Calculated properties

- tetragonal Nb-Mn-Ru compound NbMnRu2 [No. 123], Re substitutional on Mn (ReMn), 1 in 8: r²SCAN (remark: doubtful: it includes the strain energy of another functional's geometry) substitution energy E_sub 1.55 eV
- orthorhombic magnesium cadmium zinc oxide Mg2CdZn2O5 [No. 44], Mn substitutional on Zn (MnZn) (site 1 of 2), 1 in 10: r²SCAN substitution energy E_sub -0.49 eV
- TaWCo9Cu [R3m], Zr substituting for Ta, 1 in 4: GGA-PBEsol substitution energy E_sub 0.30 eV
- orthorhombic indium aluminum arsenide InAlAs2 [No. 38], Si substitutional on As (SiAs) (next to 1 As), 1 in 18: r²SCAN (remark: doubtful: it includes the strain energy of another functional's geometry) substitution energy E_sub 0.42 eV
- tetragonal CdGeN2 [No. 122], Zn substitutional on Cd (ZnCd), 1 in 10: PET-OMAD-S (machine-learned potential) substitution energy E_sub -0.66 eV
- orthorhombic potassium niobium oxide KNbO3 [No. 38], Sn substitutional on Nb (SnNb), 1 in 8: r²SCAN+D3(BJ) substitution energy E_sub 6.01 eV
- cubic Ca3SiO [No. 221], P substitutional on Si (PSi), 1 in 7: HSE (remark: doubtful: it includes the strain energy of another functional's geometry) substitution energy E_sub -0.56 eV
- tetragonal yttrium gold oxide YAuO [No. 129], Zr substitutional on Y (ZrY), 1 in 8: HSE substitution energy E_sub 0.88 eV
- fluorite-type PtAl2, Cr substitutional on Al (CrAl), 1 in 16: r²SCAN+rVV10 substitution energy E_sub 1.51 eV
- Ru3Ni [P-6m2], Au substituting for Ni, 1 in 9: GGA-PBEsol substitution energy E_sub 0.47 eV
- Zr8Al4CN3 [P-3m1], F substituting for N (site 2 of 2), 1 in 9: HSE substitution energy E_sub 1.32 eV
- monoclinic BaCaGeS4 [No. 11], N substitutional on S (NS) (site 1 of 3), 1 in 16: LDA (remark: doubtful: it includes the strain energy of another functional's geometry) substitution energy E_sub 3.27 eV
- LaB3O6 [C2/c], As substituting for O (site 1 of 3), 1 in 36: SevenNet-0 (machine-learned potential) substitution energy E_sub 7.10 eV
- rhombohedral BaTiO3, Mo substitutional on Ti (MoTi), 1 in 7: WC (remark: doubtful: it includes the strain energy of another functional's geometry) substitution energy E_sub 3.76 eV
- ε-InSe, Na substitutional on Se (NaSe) (site 2 of 2), 1 in 16: MACE-MPA-0+D3(BJ) (machine-learned potential) substitution energy E_sub 0.95 eV
- orthorhombic magnesium cadmium zinc selenide MgCdZn2Se4 [No. 25], Hg substitutional on Mg (HgMg), 1 in 4: r²SCAN substitution energy E_sub 2.46 eV
- hexagonal TaW3Se6Te2 [No. 187], Nb substitutional on W (NbW) (next to 3 Se and 3 Te), 1 in 9: r²SCAN+rVV10 substitution energy E_sub -1.12 eV
- monoclinic SnGe3Te4 [No. 6], Al substitutional on Ge (AlGe) (site 2 of 3), 1 in 12: r²SCAN (remark: doubtful: it includes the strain energy of another functional's geometry) substitution energy E_sub -0.12 eV
- tetragonal YMo2Si2C [No. 123], Ga substitutional on Si (GaSi), 1 in 16: GGA-PBEsol substitution energy E_sub 0.40 eV
- Ge7C [Pm], Ga substituting for Ge (site 3 of 7), 1 in 28: r²SCAN+rVV10 (remark: doubtful: it includes the strain energy of another functional's geometry) substitution energy E_sub -0.10 eV
- orthorhombic scandium cobalt arsenide Sc2CoAs [No. 38], P substitutional on As (PAs), 1 in 6: PET-OMat-S (machine-learned potential) substitution energy E_sub -0.49 eV
- cubic Y-Ag-Al compound YAg2Al [No. 225], Au substitutional on Ag (AuAg), 1 in 32: HSE substitution energy E_sub -0.84 eV
- rhombohedral chromium tin oxide CrSnO2 [No. 166], F substitutional on O (FO), 1 in 14: r²SCAN substitution energy E_sub 0.00 eV
- tetragonal Zr2PtPdCu2In2 [No. 115], Ni substitutional on Cu (NiCu) (site 1 of 2), 1 in 8: MACE-MPA-0 (machine-learned potential) substitution energy E_sub -0.16 eV
- TaMo3Se7Te [P1], As substituting for Se (site 1 of 7), 1 in 14: rVV10 substitution energy E_sub 1.31 eV
- orthorhombic Hf3CSb [No. 63], O substitutional on C (OC), 1 in 6: r²SCAN substitution energy E_sub -2.44 eV
- tetradymite-type Bi2Se2Te, Al substituting for Bi, 1 in 14: HSE (remark: doubtful: it includes the strain energy of another functional's geometry) substitution energy E_sub -0.78 eV
- stannite Cu2CdGeSe4, Sn substitutional on Se (SnSe), 1 in 16: PET-MAD-S 1.6 (machine-learned potential) substitution energy E_sub 2.00 eV
- NiAs-type AlP, Co substitutional on Al (CoAl), 1 in 18: r²SCAN substitution energy E_sub 0.87 eV
- Sc4PtAu2Zn [R-3m], Cu substituting for Pt, 1 in 4: LDA (remark: doubtful: it includes the strain energy of another functional's geometry) substitution energy E_sub 2.05 eV
- A15 Cr3Ge, As substitutional on Ge (AsGe), 1 in 8: r²SCAN substitution energy E_sub 0.02 eV
- hexagonal scandium cobalt silicide Sc2Co3Si [No. 194], Ge substitutional on Si (GeSi), 1 in 6: r²SCAN+rVV10 substitution energy E_sub 0.56 eV